First-principles data

SrCaLaFe3O9 in P3m1 was studied in DFT-HSE06, where its total magnetic moment per atom equals 0.87 μ_B/atom. Co2Ni5Pt3Cu6 in P1, #1 was studied in DFT-PBEsol, where its total magnetic moment per atom equals 0.40 μ_B/atom. Within DFT-HSE06, the Co4Cu(100) surface in I4/m, #87 (thickness t = 8.2 Å) (remark: doubtful: the cells may be in different spin or electronic states, so their differences needn't come from the stated change) is found to have a total magnetic moment per atom of 1.55 μ_B/atom. Within r2SCAN+rVV10, CdCl2-type CoCl2 is found to have a total magnetic moment per atom of 1.00 μ_B/atom. Within rVV10+SOC, a nanosheet of MnS2 in R-3m, #166 (layer count 1) is found to have a total magnetic moment per atom of 0.98 μ_B/atom. Within DFT-PBEsol, NaSmTe2 in R-3m is found to have a total magnetic moment per atom of 1.26 μ_B/atom. Within DFT-PBEsol, Ag2FeSnS4 in Pmn21 (remark: not the ground state) is found to have a total magnetic moment per atom of 0.50 μ_B/atom. Within vdW-DF-cx, the (100) surface of HfVO4 in C2/m (6.0 Å film) is found to have a total magnetic moment per atom of 0.17 μ_B/atom. Within DFT-PBEsol, the TiTcCoSn(110) surface in F-43m, #216 (thickness t = 4.3 Å) is found to have a total magnetic moment per atom of 0.12 μ_B/atom. the pseudobrookite-type FeTi2O5(001) surface (thickness t = 20.0 Å) was studied in DFT-r2SCAN, where its total magnetic moment per atom equals 0.50 μ_B/atom. the CoNiCu2(11-20) surface in R-3m, #166 (thickness t = 4.9 Å) was studied in DFT-HSE06 (remark: doubtful: the cells may be in different spin or electronic states, so their differences needn't come from the stated change), where its total magnetic moment per atom equals 0.72 μ_B/atom. Within DFT-PBEsol, Co2Pt in Pnma, #62 is found to have a total magnetic moment per atom of 1.29 μ_B/atom.